PBEsol on r²SCAN geometries run on single WS2 sheet, one impact of a neutral 25 eV Ar atom, incident along the normal, aimed at a point 0.1 Å from the highest W atom, on a line that passes 1.77 Å from S at the top and 1.80 Å from S at the top, slab at 0 K, at the moment of the greatest force on the projectile (remark: not checked against measurements; one trajectory, not a mean) finished: relative potential energy (reference: substrate at rest, projectile far from the surface) = 16.94 eV
r²SCAN+rVV10 on r²SCAN geometries run on p(2×2)-reconstructed Si(100) (initially bare, buckled dimers) after an uptake of 13.5 F atoms nm⁻², one impact of a neutral 50 eV Ar atom, incident along the normal, on a line that passes 1.99 Å from F 0.9 Å above the top and 1.23 Å from F 0.2 Å below the top, slab at 0 K, at the moment of the greatest force on the projectile (remark: not checked against measurements; one trajectory, not a mean) finished: relative potential energy (reference: substrate at rest, projectile far from the surface) = 8.85 eV